First-principles data

Sn2CuY [Cmcm, orthorhombic] / r²SCAN / net magnetization: 0.00 Bohr magnetons per atom
VCo4Be3 [P4/mmm] / r²SCAN / net magnetization: 0.00 Bohr magnetons per atom